Simulation summary

Crystal, System, Method, Remark, Result
"OH- and NH-covered beta-phase Si3N4(0001) (6.0 and 6.0 per nm², respectively)", "F atom (bonded to W; one of 5 alike) of intact adsorbed WF6, coverage 0.67 per nm²", PBEsol ΔSCF on r²SCAN+rVV10 geometries, "its lab check passed, but had no case like this; the surface is metastable, as it has a lower form; a bond of the surface opens; less sure, as electrons probably drifted into a level that the hole pulls down", binding energy Eb of the fluorine 1s level with respect to the vacuum level of the surface without adsorbates (calibrated to one measured line) 690.73 eV
reconstructed β-Ga2O3(010) without any termination, "recoil ejection of Ga from the surface, kick 25° from the outward normal at a random open azimuth to the Ga atom, which has 4 Ga-O bonds to the surface and lies 0.29 Å below the highest atom, 1.37 nm² cell at 0 K, one trajectory after a recoil of 15.52 eV", r²SCAN molecular dynamics, -, local magnetic moment in the atomic spheres of the Ga at 9.76 fs 0.00 μB; local magnetic moment in the atomic spheres of the Ga at 19.12 fs 0.21 μB; local magnetic moment in the atomic spheres of the Ga at 29.64 fs 0.22 μB; local magnetic moment in the atomic spheres of the Ga at 41.08 fs 0.02 μB; local magnetic moment in the atomic spheres of the Ga at 55.33 fs 0.00 μB; local magnetic moment in the atomic spheres of the Ga at 68.4 fs 0.00 μB